tetragonal Sc5RhAu4 [No. 123], (110) facet, 4.7 Å thick layer / DFT (r2SCAN) / work function: 3.6 eV
Pd5Ni7, (100) surface slab, ~12 Å thick ({10-12} of the parent hexagonal lattice), outermost Pd replaced by Ge / DFT (r2SCAN) / work function: 4.7 eV
tetragonal Pt2PdNi6 [No. 136], (100) facet, 3.8 Å thick layer / DFT (r2SCAN) / work function: 4.6 eV
WMoPt4 [P4/mmm], (110) surface, 7.8 Å film / SCAN+rVV10 / work function: 5.2 eV
FeCo3Pd3 [Imm2], (100) surface, 5.3 Å film / DFT-PBEsol / work function: 4.5 eV
hexagonal Sc2Mn3Ge [No. 194], (10-10) facet, 12.7 Å thick layer / DFT-PBEsol / work function: 3.7 eV
tetragonal ZrAg2 [No. 139], (100) facet, 8.8 Å thick layer / r2SCAN+SOC / work function: 3.9 eV
Pd3Cu [P63/mmc], (0001) surface, 11.1 Å film / BEEF-vdW / work function: 5.3 eV